Calculated properties

[r2SCAN ΔSCF on r2SCAN+rVV10 geometries] bare monoclinic HfO2(001), surface Hf atom (bonded to 6 O and H; 1.2 Å below the adsorbate-free surface's top heavy atom) beside intact adsorbed trisilylamine, coverage 0.95 per nm² (remark: its lab check passed, but had no case like this; the surface is metastable, as it has a lower form; at best metastable, as a reacted form is lower; a bond of the surface opens; less sure for a transition metal in a compound): ΔBE(Hf 4f7/2) vs. the substrate peak = 0.07 eV, ΔBE_initial(Hf 4f7/2) vs. substrate peak = -0.01 eV, relaxation contribution to the Hf 4f7/2 chemical shift with respect to the substrate peak = 0.08 eV